Computed values

Task: estimate the r²SCAN result for the (110) surface of K3MoN3 [Cmcm].
Answer: γ_surf 0.63 J/m²

Q: What does r2SCAN+rVV10 give for LaAgSb2O5 [Pca21]?
A: The ρ_calc is 7.23 g/cm^3, the energy above the convex hull of competing phases is 79 meV atom⁻¹ and the cohesive energy of the solid is 4.99 eV per atom.

Task: estimate the r²SCAN result for the (112) MoMn surface [Cmme].
Answer: γ_surf 2.16 J/m²

Q: What does r2SCAN+U give for Ni5SnO4(BO3)2 [P21/c]?
A: The current spin polarization along the optimal direction is 0.00 %, the largest altermagnetic splitting between spin-up and spin-down bands is 0.00 eV, the average altermagnetic spin splitting is 0.000 eV and the stabilization energy of the best altermagnetic state over the best non-altermagnetic state is -1.2 meV per magnetic atom.

Task: estimate the r²SCAN result for CrAg [P4/nmm].
Answer: magnetization M 0.00 Bohr magnetons per atom

Q: What does r2SCAN+U give for MnO2 [I4/m]?
A: The noncollinear stabilization energy relative to the most stable collinear configuration is 0.0 meV per magnetic atom, the energy lowering due to spin noncollinearity with the structure frozen is 0.0 meV per magnetic atom, the noncoplanar stabilization energy relative to the most stable coplanar or collinear spin configuration is 0.0 meV per magnetic atom, the energy gain ΔE of the lowest spin order identified, collinear or noncollinear, vs. the candidate's own order is 0.0 meV per magnetic atom, the net moment per magnetic atom from an unconstrained noncollinear calculation is 0.00 μB and the net magnetization μ₀M with unconstrained spin directions is 0.00 T.

Q: What does r²SCAN give for Cu4HfO4 [I41/a]?
A: The E_form is -1.43 eV per atom.

Q: What does r2SCAN+U give for Mn13O16(PO4)2 [I-4c2]?
A: The bulk modulus K is 170 GPa.